DFT results

hydroxylated (0001) surface of α-Al2O3 with a bridging OH density of 15.3 nm⁻², C atom (in C13H17HfO; bonded to H and 2 C; one of 3 alike) of the adsorbed product of the step O-H* + Hf(MeCp)2Me(OMe) → O-Hf(MeCp)2(OMe)* + CH4, coverage 0.73 per nm² by PBEsol ΔSCF on r²SCAN+rVV10 geometries (remark: its lab check passed, but had no case like this; the product may have lower forms) → EB(C 1s) (adsorbate-free surface E_vac = 0, calibrated to one experimental line) 287.21 eV
bare monoclinic HfO2(-111), C atom (bonded to 3 H and N; one of 4 alike) of intact adsorbed Hf(NEtMe)4, coverage 0.76 per nm² by HSE06 ΔSCF on r²SCAN+rVV10 geometries (remark: its lab check passed, but had no case like this) → EB(C 1s) (adsorbate-free surface E_vac = 0, calibrated to one experimental line) 290.11 eV
adsorbate-free Mo (110) facet, C atom (bonded to H and 2 C, and to Mo of the surface; C-C 1.43 to 1.45 Å, C-surface Mo 2.55 Å; one of 3 alike) of intact adsorbed benzene, coverage 0.89 per nm² by PBEsol ΔSCF on r²SCAN+rVV10 geometries (remark: its lab check passed, but had no case like this) → EB(C 1s) (EF = 0, calibrated to one experimental line) 284.63 eV
surface of dried amorphous SiO2, with exposed Si atoms under strain and 1.4 free OH per square nanometre, C atom (in C5H9O2; bonded to 4 C) of reacted tBuCOOH (split into C5H9O2 (on Si) and H (on O)), coverage 0.69 per nm² by PBEsol ΔSCF on r²SCAN+rVV10 geometries (remark: its lab check passed, but had no case like this; one small patch, and a learned potential made the glass; the surface is metastable, as it has a lower form; other products may be lower) → EB(C 1s) (adsorbate-free surface E_vac = 0, calibrated to one experimental line) 291.45 eV